DFT results

MgSc2SnO6 (R3) by LDA -> formation energy per atom -3.2 eV per atom
Sr2BaPbS4 (P2/m) by PBEsol -> formation energy per atom -1.8 eV per atom
KCe2FeO6 (R-3) by PBEsol -> formation energy per atom -2.4 eV per atom
Ti3Nb3Al2C4 (P3m1) by AM05 (remark: doubtful: it includes the strain energy of another functional's geometry) -> formation energy per atom -0.8 eV per atom
In4PAs3 (C2/m) by PBEsol -> formation energy per atom -0.1 eV per atom
LaRu2AsP (I4mm) by LDA -> formation energy per atom -0.9 eV per atom
MgOCl (C2/m) by rVV10 -> formation energy per atom -1.9 eV per atom
HfZrIn (P4/nmm) by r2SCAN+SOC -> formation energy per atom -0.2 eV per atom
BiSbSe2Te (Cm) by HSE06+D3(BJ) -> formation energy per atom -0.3 eV per atom
LuAlTa2O8 (P2/m) by SCAN (remark: doubtful: it includes the strain energy of another functional's geometry) -> formation energy per atom -3.3 eV per atom
HfNbCSi (Pmn21) by optB88-vdW (remark: doubtful: it includes the strain energy of another functional's geometry) -> formation energy per atom -0.5 eV per atom
W2IrPt (Pmmm) by OFR2 -> formation energy per atom -0.2 eV per atom
Hf3Au (Pm-3n) by HSE06 -> formation energy per atom -0.2 eV per atom
GeHgSeTe (P-6m2) by LDA (remark: doubtful: it includes the strain energy of another functional's geometry) -> formation energy per atom 0.0 eV per atom
NaAgCdSnS4 (I-4) by MACE-MPA-0 (machine-learned potential) -> formation energy per atom -0.6 eV per atom
TaMoNiPt (Pmmm) by SCAN+rVV10 -> formation energy per atom -0.4 eV per atom